Calculated properties

formula	space group	functional	result
spinel CdCr2Se4	Fd-3m	r2SCAN	centroid of the Cd-projected phonon DOS 106 cm^-1; centroid of the Cr-projected phonon DOS 222 cm^-1; centroid of the Se-projected phonon DOS 159 cm^-1
BaCo2Si2O7	C2/c	r2SCAN+U	centroid of the Ba-projected phonon DOS 92 cm^-1; centroid of the Co-projected phonon DOS 205 cm^-1; centroid of the Si-projected phonon DOS 583 cm^-1; centroid of the O-projected phonon DOS 480 cm^-1
Ca1 F6 Mg1 Zn1	P-31c, no. 163	r2SCAN	centroid of the Ca-projected phonon DOS 225 cm^-1; centroid of the Mg-projected phonon DOS 354 cm^-1; centroid of the Zn-projected phonon DOS 194 cm^-1; centroid of the F-projected phonon DOS 286 cm^-1
Ba2 F8 Zr1	Pnma, no. 62	r2SCAN	centroid of the Ba-projected phonon DOS 99 cm^-1; centroid of the Zr-projected phonon DOS 253 cm^-1; centroid of the F-projected phonon DOS 281 cm^-1
CaH4C4O6 (calcium tartrate)	C2221, no. 20	r2SCAN	centroid of the Ca-projected phonon DOS 209 cm^-1; centroid of the H-projected phonon DOS 1713 cm^-1; centroid of the C-projected phonon DOS 937 cm^-1; centroid of the O-projected phonon DOS 504 cm^-1
Fe3 Pd5	Cmmm, no. 65	r2SCAN	centroid of the Fe-projected phonon DOS 164 cm^-1; centroid of the Pd-projected phonon DOS 146 cm^-1
KTe3O6F	R-3	r2SCAN	centroid of the K-projected phonon DOS 112 cm^-1; centroid of the Te-projected phonon DOS 178 cm^-1; centroid of the O-projected phonon DOS 407 cm^-1; centroid of the F-projected phonon DOS 186 cm^-1
juangodoyite Na2Cu(CO3)2	-	r2SCAN	centroid of the Na-projected phonon DOS 175 cm^-1; centroid of the Cu-projected phonon DOS 216 cm^-1; centroid of the C-projected phonon DOS 1001 cm^-1; centroid of the O-projected phonon DOS 513 cm^-1
Co1 Cr4 Ni1 S8	F-43m, no. 216	r2SCAN	first moment of the normalized phonon density of states 249 cm^-1; Debye temp. (from avg. phonon frequency) 478 K; widest gap in the phonon density of states 8 cm^-1; vibrational zero-point energy 46.3 meV/atom; mass-specific isochoric heat capacity at 298 K 0.527 J/g·K
Li3TaO4 (lithium orthotantalate)	P2/c, no. 13	r2SCAN	centroid of the Li-projected phonon DOS 349 cm^-1; centroid of the Ta-projected phonon DOS 179 cm^-1; centroid of the O-projected phonon DOS 449 cm^-1
CsFeF3	C2/c	r2SCAN+U	centroid of the Cs-projected phonon DOS 77 cm^-1; centroid of the Fe-projected phonon DOS 207 cm^-1; centroid of the F-projected phonon DOS 239 cm^-1
ordered Hf0.5Zr0.5S3	Pm, no. 6	r2SCAN+rVV10	centroid of the Hf-projected phonon DOS 130 cm^-1; centroid of the Zr-projected phonon DOS 194 cm^-1; centroid of the S-projected phonon DOS 260 cm^-1